DFT results

When NaKHgTe (space group F-43m) is calculated with mBJ, the harmonic average of the effective mass of holes over crystal directions is 0.522 m_0.
When FeInF6 (space group R-3) is calculated with hybrid DFT (HSE06) (remark: not the ground state), the volume per atom is 14.9 A^3/atom.
When Ce2FeCo3P4 (space group C222) is calculated with MACE-MPA-0 (machine-learned potential), the bulk modulus is 108 GPa.
When LiAlSn (space group F-43m) (at the lattice parameters of LiAlGe) is calculated with DFT (PBEsol), the electronic density of states near the Fermi level (within about 0.2 eV) is 0.051 states/eV per atom, the Voigt–Reuss–Hill shear modulus is 39.64 GPa, the E_Hill is 105.8 GPa, the c11 is 142.7 GPa, the c12 is 88.87 GPa and the c44 is 51.39 GPa.
When Ge2SeS2 (space group Cc) is calculated with DFT (PBEsol) (remark: doubtful), the length of lattice vector a is 7.242 angstrom.
We ran DFT (PBEsol) on In2AlSb3 (space group Cm) and found that its length of lattice vector a is 6.424 angstrom, its b is 5.745 angstrom, its lattice parameter c is 8.486 angstrom, its calculated density is 6.772 g cm⁻³, its mean nearest-neighbor separation is 2.888 angstrom and its β (conventional cell) is 103.1 °.
We ran hybrid DFT (HSE06) on Au3TaTe4 (space group P-43m) and found that its calculated VBM–CBM gap is 1.83 eV.
We ran rVV10 on KSrSb (space group P4/nmm) (remark: doubtful) and found that its harmonic average of the effective mass of holes over crystal directions is 1.305 m_0.
When Ga4Al3PAs6 (space group R3m) (under uniaxial strain of -1.5% in the [0001] direction) is calculated with hybrid DFT (HSE06), the calculated VBM–CBM gap is 1.75 eV.
When Li3NbO4 (space group I-42m) is calculated with hybrid DFT (HSE06), the lowest optical-branch frequency at the BZ center (negative for an imaginary mode) is 258.3 1/cm.
When CaAgAs (space group P6_3mc) is calculated with r2SCANh, the calculated minimum direct energy gap is 0.688 eV.
We ran MACE-MPA-0 (machine-learned potential) on SrCu4Ag (space group R3m) and found that its Voigt–Reuss–Hill shear modulus is 19.08 GPa, its E_Hill is 51.49 GPa, its highest zone-center phonon frequency of the computed cell is 223.0 1/cm, its ΔE_mix vs. F-43m SrAg5 and F-43m SrCu5 is 23.79 meV/atom, its Poisson's ratio (Hill) is 0.349 and its polycrystalline longitudinal sound velocity is 3.417 km/s.
We ran DFT (r2SCAN) on SrYZn (space group I4/mmm) and found that its electronic density of states near the Fermi level (within about 0.2 eV) is 1.376 states/eV per atom.
We ran hybrid DFT (HSE06) on Ag2ZnGeSe2Te2 (space group C2) and found that its calculated minimum direct energy gap is 0.599 eV and its harmonic average of the effective mass of holes over crystal directions is 0.208 m_0.
When Co2NiCu3Sn6 (space group R-3) (under 8 GPa) is calculated with DFT (PBEsol), the electronic density of states near the Fermi level (within about 0.4 eV) is 0.514 states/eV per atom.
When HfSe2 (space group R-3m) (at the lattice parameters of TiSe2) is calculated with rVV10, the lowest optical-branch frequency at the BZ center (negative for an imaginary mode) is 96.47 1/cm.
When BaMnWO6 (space group P312) (+2% uniaxial strain along [11-20]) is calculated with CHGNet 0.3.0 (machine-learned potential), the lowest optical-branch frequency at the BZ center (negative for an imaginary mode) is 67.53 1/cm.
When FrBa2F5 (space group I4/mmm) is calculated with r2SCAN+SOC, the effective mass of electrons is 0.46 m_0.
We ran DFT (PBEsol) on Ca2Mn3As2O2 (space group I-4m2) and found that its polycrystalline transverse sound velocity is 3.252 km/s and its elastic Debye temperature θ_D is 436.3 K.
We ran DFT (r2SCAN) on BeCd3Se2Te2 (space group Cmm2) and found that its calculated minimum direct energy gap is 1.357 eV.
When Ca2SCl2 (space group R-3m) is calculated with PET-OMat-S+D3(BJ) (machine-learned potential), the c44 is 9.74 GPa and the Poisson's ratio (Hill) is 0.259.
When NaGdSe2 (space group R-3m) is calculated with mTASK, the net spin moment is 1.75 Bohr magnetons per atom.
We ran hybrid DFT (HSE06) on MnCo3Ga4 (space group P4/mmm) (remark: doubtful) and found that its bulk modulus is 97 GPa.
We ran PET-OMat-S (machine-learned potential) on Ti2NbV2Fe (space group C2/m) (-3% biaxial strain in the (100) plane) and found that its lowest optical-branch frequency at the BZ center (negative for an imaginary mode) is 110.5 1/cm.